| Crystal | System | Method | Remark | ¹⁷O quadrupole coupling C_Q (eQV_zz/h) [MHz] | η (EFG) |
|---|---|---|---|---|---|
| amorphous InGaZnO4 quenched at 3 K/ps | O atom (bonded to 1 In, 1 Ga and 2 Zn; 2.78 Å from the defect) at an O vacancy (charge +2; the missing O was bonded to 2 Ga and 1 Zn; nearest metals Ga at 1.9 Å, Ga at 2.0 Å, Zn at 2.7 Å, Zn at 2.8 Å and Zn at 3.2 Å) | DFT-r2SCAN | such values missed their lab check; a learned potential made the glass; the sign means little, as η is near 1 | -2.73 | 0.90 |